Calculated properties

1. Ag₂O₄W (space group Pnnm): HSE average volume per atom 14.3 Å^3/atom
2. Al₂O₅V (space group Cmcm): r²SCAN average volume per atom 10.0 Å^3/atom